Simulation summary

r2SCAN+U predicts that MgTi2O4 in I41/a has an E_form of -3.13 eV atom⁻¹. HSE06, on the structure from r2SCANh predicts that LuMoO4 in P-1 has an ε∞ (HSE06) of 4.89. DFT (r2SCAN) predicts that Nb5Rh in Cmmm has a magnetic moment per atom of 0.00 μB/atom. DFT (r2SCAN) gives Ca3La3Au4 in Amm2 a rigidity modulus of 11 GPa and a Young's modulus of elasticity of 31 GPa.